crystal & symmetry & system & functional & remark & result \\
\hline
H⁺-coupled one-electron reduction of aqueous [MoO3Cl2(H2O)]²⁻ to [MoOCl2(OH)3]²⁻ & - & - & ωB97M-V/SMD//B3LYP-D4 with 12 explicit outer waters & the method's mean absolute error on like measurements is 0.19 V & standard reduction potential vs SHE 0.22 V \\
diamond cubic Si & Fd-3m & Ga on Si's site next to interstitial Cr, charge +1, spin 2, about Cs symmetry, nucleus: Si with 3 Si at 2.34 to 2.39 Å, 1 Ga at 2.45 Å and 1 Cr at 2.76 Å, 2.76 Å from the atom with the most spin & HSE06 & - & net spin on the atom (in its Voronoi cell) 0.054 electrons; net s spin on the atom (in its PAW sphere) 0.002 electrons; net p spin on the atom (in its PAW sphere) 0.012 electrons; net d spin on the atom (in its PAW sphere) 0.003 electrons \\
α-cristobalite SiO2(101) with 4.9 single silanols per nm² & - & band of the rock of CH3 bonded to Si (mixed with the antisymmetric Si-C stretch of CH3 bonded to Si; the 2nd highest in wavenumber of 3 such; 2 modes per cell) at the reacting site before the step O-SiMe3* + SiH2(NEt2)2 → O-SiH2(NEt2)* + SiMe3(NEt2) (earlier: SiMe3(NMe2) binds at O-H and loses NMe2 as HNMe2), 1.6 nm² cell & r²SCAN+rVV10 & - & share of the named motion in the band 58 % \\
T-phase (P4mm) PbTiO3 (001) layer between two grounded Fe (001) contacts & - & 17 cation planes thick, ending in TiO2, bcc Fe strained to fit the film, abrupt single-domain model & RPBE on r²SCAN+rVV10 geometries & not checked against measurements; carriers spilled into the film in r2SCAN+rVV10, so barriers and fields reflect a pinned band edge, not the interface & out-of-plane electric field in the film (negative if it opposes the polarization) -1.4 MV/cm \\
O diffusion into the Si-terminated NbSi2(10-12) surface & - & 1.0 O atoms/nm², from its most stable site on the surface to that up to 2.15 Å deep & RPBE + harmonic transition-state theory on rescaled rev-vdW-DF2 geometries and vibrations & not checked against measurements; the saddle leads to a state with a displaced host atom & log10 of the rate constant in s⁻¹ (200 °C) -10.7; log10 of the rate constant in s⁻¹ (300 °C) -6.6; log10 of the rate constant in s⁻¹ (400 °C) -3.7 \\
diamond (C) & - & Au_C defect, charge -2, spin 1/2, about Cs symmetry, nucleus: C with 4 C at 1.49 to 1.57 Å, 1.49 Å from the atom with the most spin, mean of 2 alike & HSE06 & - & principal ¹³C hyperfine value (smallest in size) -17.6 MHz; principal ¹³C hyperfine value (middle in size) -17.9 MHz; principal ¹³C hyperfine value (largest in size) -19.1 MHz; core-polarization part of the isotropic ¹³C hyperfine coupling 2.24 MHz \\
monoclinic HfO2 & - & Lu_Hf–In_Hf pair, charge -1, spin 1/2, about C1 symmetry, nucleus: O with 3 Hf at 2.05 to 2.15 Å, 2.65 Å from the atom with the most spin & DD-PBE0 on HSE06 geometries & this charge is never the stable one & isotropic ¹⁷O hyperfine coupling a -14.5 MHz; axial ¹⁷O hyperfine coupling b (A∥ = a + 2b) -14.2 MHz; quadrupole coupling eQVzz/h of ¹⁷O -1.54 MHz; net spin on the atom (in its Voronoi cell) 0.083 electrons \\
reaction Ir(MeCp)(chd)* + O* → Ir(cyclo[CH2CHCHCHCHCH])(MeCp)* + OH* on Ir(211) precovered with 7.7 O per nm² & - & 1.82 nm² cell, chd: 1,3-cyclohexadiene & r²SCAN+rVV10//rev-vdW-DF2 & the same calculation in rev-vdW-DF2 missed its lab check on clean surfaces' barriers; an adsorbate's ring lies on the surface, and has nearly left its metal; an adsorbed state may be short-lived; the barrier may be far too high, as the path may not begin at the reactant's lowest pose & activation barrier from the separately adsorbed reactants 1.12 eV \\
4H-SiC(0001) with one OH on every top-layer Si atom & - & ordered monolayer of the aminosilane C16H21NSi (O-H* + R-SiMe2(NMe2) → O-SiMe2R* + HNMe2, R = biphenyl-4-yl), 2.04 molecules per nm², 1 per cell & rev-vdW-DF2 & on the hexagonally stacked one of this polytype's two terraces; the reference surface relaxed to a lower form & mean number of bonds to the surface 1 per molecule; bond length from the molecule's Si to the surface's O 1.67 Å \\
product complex of the gas-phase ligand exchange Ni(acac)2 + Al(CH3)3 → Ni(acac)(CH3) + Al(acac)(CH3)2 & - & triplet; acac: acetylacetonate & r²SCAN-D4//ωB97X-D3(BJ) & not checked against measurements; a ground state's spin is unsure & enthalpy at 298 K relative to the separated reactants -128.6 kJ/mol \\
the reaction NiCp(NO)* → Ni(Cp)* + NO* on Al/Ni-terminated NiAl(110) precovered with 4.3 C2H5 per nm² & - & 0.94 nm² cell & harmonic transition-state theory on optB88-vdW//rev-vdW-DF2 & the same calculation in rev-vdW-DF2 missed its lab check on clean surfaces' barriers; the barrier may be too high, as the path starts above the reactants' lowest state; the layer rearranges into a higher form than its reference, and a lower one may exist; may be too fast, as any rise to the separated fragments isn't counted & log10 of the reaction probability per collision from the gas (300 °C, if the layer doesn't block it) 0.0 \\
hexagonal GaN & - & Sc_Ga–Li_Ga pair, charge -2, Cs symmetry, local vibrational mode: the 9th highest of 9, in a phonon gap & r2SCAN & its lab check passed, but had no case like this & isotope shift of the harmonic wavenumber (⁶Li in place of ⁷Li at the defect's Li) 9.7 cm-1; isotope shift of the harmonic wavenumber (¹⁵N in place of ¹⁴N at an N 2.05 Å from the defect's Li) -3.6 cm-1 \\
a-InGaO (In:Ga = 1:5) & - & O atom (bonded to 3 Ga; to 2 Ga without the defect; 3.75 Å from the defect) at interstitial H (charge -1; as a hydroxyl; nearest metals Ga at 2.5 Å, Ga at 2.5 Å, Ga at 2.6 Å, Ga at 2.6 Å and Ga at 2.9 Å) & r2SCAN & not checked against measurements; a learned potential made the glass; metals trap two of the electrons, and in HSE06 such forms are almost never as stable as charge +1; includes a lasting rearrangement of the glass; without the cell's charged background, about 0.2 eV higher per unit of positive charge; with the core hole its sign may differ & initial-state O 1s binding-energy shift (relative to its element's mean in the defect-free film) -0.08 eV; initial-state O 1s binding-energy shift (relative to the same atom without the defect) 0.11 eV \\
wurtzite BeO & P63mc & Rh on Be's site & HSE06 & less sure for a partly filled d or f shell; the host's gap may be too narrow & transition level above valence band (-1/-2) 7.01 eV; transition level below conduction band (-1/-2) 2.55 eV; transition level above valence band (-2/-3) 7.76 eV; transition level below conduction band (-2/-3) 1.80 eV \\
hydroxyl-terminated α-Al2O3(0001) (15.3 μ-OH/nm²) & - & band of the Hf-O stretch of O bonded to two Al and Hf (mixed with the Al-O stretch of O bonded to two Al and Hf; one mode per cell) at the reacting site after the step O-H* + HfI4 → O-HfI3* + HI, 1.4 nm² cell & PBEsol & the product may have lower forms & mean length of the stretching bonds 1.951 Å \\
reaction SiF* → F* + Si* on Si-terminated tetragonal WSi2(112) precovered with 12.1 O per nm² & - & 1.24 nm² cell & RPBE//rev-vdW-DF2 & the surface itself rearranges; the layer rearranges into a higher form than its reference, and a lower one may exist; an adsorbed state may be short-lived; may include a further rebuilding of the surface & activation barrier from the adsorbed reactant 0.59 eV \\
initially bare (110) surface of rutile GeO2 after exchanging 5.6 oxygen atoms per square nanometer for 2 chlorine atoms apiece & - & 1.07 nm² cell & r²SCAN+rVV10 & a rebuilt layer, which a real surface needn't reach; sensitive to the slab's thickness & mean Bader charge before the modification (lifted surface Ge bonded to 3 Cl of the added atoms) 2.54 e; mean Bader charge after the modification (lifted surface Ge bonded to 3 Cl of the added atoms) 2.12 e; mean length of the intact back bonds to O before the modification (lifted surface Ge bonded to 3 Cl of the added atoms) 1.911 Å; mean length of the intact back bonds to O after the modification (lifted surface Ge bonded to 3 Cl of the added atoms) 1.746 Å \\
a-InGaO (In:Ga = 2:1) & - & O atom (bonded to 2 In and 1 Ga; 2.94 Å from the defect) at an O vacancy (charge +2; the missing O was bonded to 2 In and 1 Ga; nearest metals Ga at 2.0 Å, In at 2.0 Å, In at 2.5 Å, In at 3.4 Å and In at 3.4 Å) & HSE06 on r²SCAN geometries & such values missed their lab check; a learned potential made the glass & quadrupole coupling C_Q of ¹⁷O 5.23 MHz \\
monoclinic ZrO2 & P21/c & Ga on Zr's site, net spin 3 μB at charge +2 and 2 μB at charge +1 & r2SCAN & the same atoms are lower as another defect; one charge would lose its carrier to a band; from an extrapolated curve; such values missed their lab check & relaxation energy (charge +2, from the geometry of charge +1) 0.51 eV; Huang Rhys factor (charge +2, from the geometry of charge +1) 15 \\
ZrSi2 & Cmcm & V_Si–F complex, the lowest of the inequivalent Si sites, F next to 2 Zr and 3 Si, including the vacancy's formation, F taken from HF with release of H2, removed Si referred to the pure element & PBEsol on rescaled r²SCAN geometries & not checked against measurements & solution energy (without zero-point energy) 1.54 eV; solution energy (with zero-point energy from r2SCAN) 1.47 eV \\
amorphous In-Ga-Zn oxide (In:Ga:Zn = 1:3:2) & - & O atom (bonded to 1 In and 3 Zn; 3.84 Å from the defect) at interstitial H (charge -1; as a hydroxyl; nearest metals Ga at 2.3 Å, Zn at 2.5 Å, Zn at 3.0 Å, In at 3.2 Å and Zn at 3.4 Å) & LAK on r²SCAN geometries & such values missed their lab check; a learned potential made the glass; metals trap two of the electrons, and in HSE06 such forms are almost never as stable as charge +1 & quadrupole coupling C_Q of ¹⁷O -1.85 MHz \\
wet-chemical step in which aqueous OH⁻ breaks the Si-Br bond on post-halogen-etch silicon (modeled as the cluster Si(SiH3)3-Br) & - & no further explicit waters, etchant at 1 mol/L, direct path with no adduct & LC-ωPBE-D3(BJ)/SMD//B3LYP-D4 & this method missed its lab check; no saddle was found, so a constrained structure stands in for it; with so few waters the separated reactants lie too high, so the etchant seems too reactive & Gibbs energy of the transition state relative to the separated reactants (Si-O forms and Si-Br breaks, 25 °C) 23.1 kJ/mol \\
Al2O3/GaN(0001) stack & - & Ga vacancy (charge +3; 6.1 Å into the GaN from the interface at the Ga face (0001) of GaN; nearest its centre are N at 0.2 Å, N at 1.6 Å and N at 1.6 Å) in a stack & PBEsol on HSE06 geometries & atoms' shifts narrowly missed their lab check; one small model of the interface; the glass has partly ordered; atoms move off their sites & initial-state N 1s binding-energy shift caused by the defect (one atom 0.2 Å from the defect's centre) 4.69 eV; initial-state N 1s binding-energy shift caused by the defect (mean over 3 atoms 1.6 Å from the defect's centre) 2.22 eV; initial-state Ga 2p binding-energy shift caused by the defect (one atom 3.0 Å from the defect's centre, the lower in value of 2 sorts there) 0.94 eV; initial-state Ga 2p binding-energy shift caused by the defect (one atom 3.0 Å from the defect's centre, the higher in value of 2 sorts there) 1.25 eV; initial-state Ga 2p binding-energy shift caused by the defect (one atom 3.1 Å from the defect's centre, the 3rd highest in value of 3 sorts there) 0.90 eV; initial-state Ga 2p binding-energy shift caused by the defect (one atom 3.1 Å from the defect's centre, the 2nd highest in value of 3 sorts there) 0.96 eV \\
zinc-blende GaAs & F-43m & N on As's site next to a vacancy of Ga, charge -1, C3v symmetry, local vibrational mode: the 2nd highest of 2 & RPBE at r²SCAN's lattice & the ground state's spin is unsure; the cell may be too small & harmonic wavenumber (64-site cell, one k-point) 303 cm-1 \\